At the PBE+D3(BJ) level, monoclinic indium monosulfide (InS) [C2/m] shows a mean distance from the S site to its 3 nearest neighbours of 2.584 Å.